Calculated properties

compound; case; functional; remark; average length of the stretching bonds [angstrom]
hydroxylated α-cristobalite SiO2(101) (single silanols, 4.9 OH/nm²); band of the O-H stretch of OH bonded to Mo (one mode per cell) at the reacting site after the step O-MoCl3(OH)* + H2O → O-MoCl2(OH)2* + HCl (earlier: MoCl5 binds at O-H and loses Cl as HCl, then H2O replaces the grafted group's Cl with OH, releasing HCl), cell area 1.6 nm²; rev-vdW-DF2; the product may have lower forms; 0.980